Formula  Space group  Theory  Refractive index  n_max − n_min
Ba2BiScO6  Fm-3m, No. 225  r2SCAN, of the electrons alone, at long wavelengths  2.154  0.000
WTeO6  R-3  r2SCAN, of the electrons alone, at long wavelengths  2.306  0.059